Simulation summary

Q: What does r²SCAN give for Ca3SiGe5 (R3) (-2.4% biaxial strain in the (0001) plane, other dimensions held)?
A: The mean density of states in a window of roughly ±0.2 eV centred on E_F is 0.080 states/eV per atom.

Task: estimate the GGA-PBE result for a two-dimensional crystal of FeInO2Cl2.
Answer: net spin moment 0.8 μ_B/atom

Task: estimate the MACE-MPA-0 (machine-learned potential) result for Au2CuSn3 (C2/m) (-1% uniaxial strain along [010]).
Answer: volume 22 Å3/atom

Q: What does MACE-MPA-0 (machine-learned potential) give for CdZnS2 (P-4m2) (+1.5% biaxial strain in the (001) plane)?
A: The strain-induced change in total energy is 1.989 meV atom⁻¹ and the mean in-plane stress σ_∥ (positive = tensile) is 0.914 GPa.

Q: What does GGA-PBEsol give for CoAgNi (P3m1) (-0.75% uniaxial strain along [0001]) (remark: doubtful)?
A: The net spin moment is 0.0 μ_B/atom.

Task: estimate the PET-OMat-S (machine-learned potential) result for MnFePtCo (P4mm) (+2.4% biaxial strain in the (100) plane).
Answer: strain-induced change in total energy 10.81 meV atom⁻¹ and mean in-plane stress σ_∥ (positive = tensile) 5.619 GPa

Task: estimate the GGA-PBE result for a two-dimensional crystal of InGaSSe (-1% biaxial strain in its plane).
Answer: hole effective mass m_h* harmonically averaged over directions 0.290 mₑ, strain-induced change in total energy 1.888 meV atom⁻¹ and mean in-plane stress (σ_xx + σ_yy)/2 (negative in compression) -0.806 N/m

Q: What does PET-OMat-S (machine-learned potential) give for TaVN2 (Pmm2)?
A: The lowest zone-centre optic mode frequency (negative when imaginary) is 240.2 cm⁻¹.

Q: What does MACE-MPA-0 (machine-learned potential) give for NaCa2LaTi4O12 (P-42m) (-0.8% biaxial strain in the (100) plane)?
A: The strain-induced change in total energy is 1.653 meV atom⁻¹ and the mean in-plane stress σ_∥ (positive = tensile) is -2.877 GPa.

Q: What does AM05 give for Ru5Mo3 (R32) (remark: doubtful)?
A: The mean density of states in a window of roughly ±0.2 eV centred on E_F is 1.022 states/eV per atom.

Q: What does MACE-MPA-0 (machine-learned potential) give for AlInGa2O6 (P-3m1) (remark: without LO-TO splitting)?
A: The highest phonon wavenumber at q = 0 (without LO–TO splitting) is 654 cm⁻¹.

Q: What does PET-MAD-S 1.6 (machine-learned potential) give for TaWSi4 (Cmmm) (-2.25% uniaxial strain along [001]) (remark: without LO-TO splitting)?
A: The highest phonon wavenumber at q = 0 (without LO–TO splitting) is 390 cm⁻¹.